[PBEsol ΔSCF on r2SCAN+rVV10 geometries] SiO2(101) (α-cristobalite, single SiOH: 4.9 nm⁻²), C atom (in C4H12N2Si; bonded to 3 H and N; one of 3 alike) of the adsorbed product of the step O-SiH(NMe2)2* + H → O-SiH(NMe2)(NMeCH2)* + H2 (earlier: SiH(NMe2)3 binds at O-H and loses NMe2 as HNMe2), surface coverage 0.61 nm⁻² (remark: not checked against measurements; the product may have lower forms): core-level C 1s binding-energy shift (relative to C bonded to 3 H and N in gaseous SiH(NMe2)3) = 0.11 eV